DFT results

r²SCAN predicts that Bi substituting for Si at the NiSi2(110)/Si(110) interface (at a coverage of 1.59 × 10¹⁴ atoms cm⁻²) (remark: an idealized interface; this method failed its lab check) has a relative energy (Si site in bulk-like NiSi2 vs. main interface site) of 1.70 eV.
r²SCAN+rVV10 gives hexagonal Ti2InN (10-10) on zircon-type ZrSiO4 (110) (remark: this method failed a lab check: work of separation) a work of separation of 0.84 J/m².
r²SCAN gives a Pt2Si/CdSe (000-1) stack an interfacial energy σ of 1.20 J/m².
r²SCAN+rVV10 predicts that fluorite-type NiSi2 (110) on rock-salt ErAs (100) has a work of separation of 1.12 J/m², a shortest interatomic distance across the interface of 2.66 Å and a work function of NiSi2 minus that of ErAs of 0.56 eV.
r²SCAN+rVV10 with HSE06 band edges gives R-3c LaAlO3(10-14) on P-4m2 InGaSb2(100) [zincblende (110)] a hole barrier from LaAlO3 into InGaSb2 of -3.82 eV and an electron barrier from InGaSb2 into LaAlO3 of 1.31 eV.
r²SCAN+rVV10 gives TaN (10-11) (P-62m) on rhombohedral RbSmO2 (10-14) (remark: this method failed a lab check: work of separation) a work of separation of 1.27 J/m².
r²SCAN+rVV10 predicts that Pm-3m ScRh3(100) on P42/nmc HfO2(001) has a shortest interatomic distance across the interface of 2.02 Å and an interface dipole barrier of 0.34 eV.
r²SCAN predicts that aluminum contact on germanium, Al(001)/Ge(001), with phosphorus replacing germanium at the interface (at a coverage of 1.55 × 10¹⁴ atoms cm⁻²) (remark: an idealized interface; this method failed its lab check) has an energy on the substitutional site in the interior of Al relative to the main interface site of 0.81 eV.